First-principles data

HSE06 run on Co3Ga2Ni3 [Pmmm, orthorhombic], +1.2% biaxial strain in the (001) plane (remark: doubtful: it relaxed to a cell whose proportions differ from the given one's by over 8%) finished: DOS within ~0.2 eV of EF = 0.274 states/eV per atom, near-EF spin polarization = -0.26 %, maximum site-projected spin moment = 2.254 μ_B, direction-averaged in-plane stress σip (positive for tension) = 2.320 GPa
r2SCAN run on Sr4CaZn [P4/mmm], -3.6% biaxial strain in the (001) plane, other dimensions held finished: mean nearest-neighbor separation = 3.601 Å, smallest first-neighbour distance of calcium = 3.886 Å, longest Ca bond length in the first coordination shell = 4.089 Å
r²SCAN0 run on As2BaO6 [C2/c, monoclinic] finished: computed minimum direct band gap = 5.979 eV
r2SCAN run on BrCdPSr [R3m, rhombohedral] finished: electron effective mass = 0.19 m₀
PBEsol run on CdCo2Nd [Pmma, orthorhombic] finished: ΔHf = -0.14 eV atom⁻¹
N12-SX run on Pd3PtY4 [P4/mmm, tetragonal] finished: DOS within ~0.2 eV of EF = 0.374 states/eV per atom
r2SCAN run on hexagonal close-packed W finished: density = 18.74 g/cm3, mean nearest-neighbor separation = 2.755 Å, lattice parameter along the a axis = 2.755 Å, unit-cell parameter c = 4.956 Å, shortest interatomic distance involving W = 2.755 Å [experimental value: W (bcc, Im-3m): density = 19.3 g/cm³ (wire)]
SevenNet-l3i5 (machine-learned potential) run on Hg2SSeTe6Zn6 [Cm, monoclinic] finished: ΔHf = -0.42 eV atom⁻¹
HSE06 run on Na3NiO2 [P42/mnm, tetragonal], spins ferromagnetic (remark: doubtful: it includes the strain energy of another functional's geometry) finished: ΔHf = -1.22 eV atom⁻¹
TPSS run on BrIrTe [C2/m, monoclinic] finished: electron effective mass = 0.43 m₀
AK13 run on Cd2SeTe3Zn2 [P-4m2, tetragonal] finished: directional harmonic mean hole mass ⟨1/mh*⟩⁻¹ = 0.346 m₀, median photon energy hν for optical transitions = 5.197 eV
r2SCAN run on CsInMo2O8 [P-3m1, trigonal], +2.4% uniaxial strain along [11-20] finished: computed energy band gap = 4.56 eV
PBEsol run on Ge4S2SeSn4Te5 [P2/m, monoclinic], +1.5% biaxial strain in the (001) plane finished: mean atomic volume = 26.2 Å³/atom
r2SCAN run on MnRhGa [Pnma] (remark: not the ground state; doubtful: it includes the strain energy of another functional's geometry) finished: ΔHf = -0.52 eV atom⁻¹
optB88-vdW run on Li2Pb2Se3 [C2/m, monoclinic] finished: softest optical mode frequency at q = 0 (negative if unstable) = 48.36 cm^-1
rev-vdW-DF2 run on Br6Li2Te [R-3, rhombohedral] finished: computed minimum direct band gap = 2.539 eV
PBEsol+SOC run on Bi2O6U [P-3m1, trigonal], +3% biaxial strain in the (0001) plane finished: directional harmonic mean hole mass ⟨1/mh*⟩⁻¹ = 1.944 m₀, strain energy Es = 17.52 meV/atom, direction-averaged in-plane stress σip (positive for tension) = 6.573 GPa
SevenNet-0 (machine-learned potential) run on FeCo2Si [P4/mmm] (remark: doubtful: it relaxed to a cell whose proportions differ from the given one's by over 8%) finished: mean atomic volume = 10.8 Å³/atom
MGGAC run on TaTi2Si3C6 [P3m1] finished: DOS within ~0.4 eV of EF = 0.238 states/eV per atom
PET-OMat-S (machine-learned potential) run on Ta2MnOs [P4/mmm] finished: C44 = 87.33 GPa, Poisson's ratio (Hill) = 0.348, longitudinal sound speed in the polycrystalline material = 4.722 km s⁻¹, polycrystalline shear wave velocity = 2.279 km s⁻¹, Debye temperature ΘD from the average sound velocity = 307.1 K
PBEsol run on B4GaN3P2 [R3m, rhombohedral] finished: ΔHf = -0.40 eV atom⁻¹
rVV10 run on C31H27NO [P1, triclinic] finished: longest N bond length in the first coordination shell = 1.478 Å
LDA run on Si [C2/m, monoclinic] finished: computed energy band gap = 0.17 eV [experimental value: Si (phase not stated): band gap = 1.12 eV (near room temperature)]
WC run on BiInS2 [R-3m, rhombohedral] finished: DOS within ~0.2 eV of EF = 0.143 states/eV per atom